formula & space group & system & theory & result \\
\hline
L10 CoPt & P4/mmm & +1% uniaxial strain along [001] & PBEsol+DMFT & largest lasting moment of a d shell in the paramagnet 1.259 μB; largest instantaneous moment of a d shell 1.794 μB; mass enhancement of the quasiparticles 2.826 \\
Cd5 Hg2 Te7 & R3m & - & r2SCAN meta-GGA & hole mass (harmonic mean over directions) 0.120 m_e \\
ZrPt2S6 & C2/m & -1.5% uniaxial strain along [010] & HSE06+D3 & calculated band gap 1.87 eV \\
Ag1 Cu2 Ni3 & P3m1 & - & MACE-MPA-0 (machine-learned potential) & lowest optical phonon at the zone centre (negative if imaginary) 56.82 cm⁻¹ \\